Nb2WReS8 in Pm by GFN1-xTB (tight binding) (remark: doubtful: it includes the strain energy of another functional's geometry) -> energy per atom referenced to the Pmm2-ordered phase with 0% unlike pairs -91.07 meV/atom
TiNiPt2AlGa in Amm2, no. 38 by HSE06 (remark: doubtful: it includes the strain energy of another functional's geometry) -> energy per atom referenced to the Pmm2-ordered phase with 0% unlike pairs 6.648 meV/atom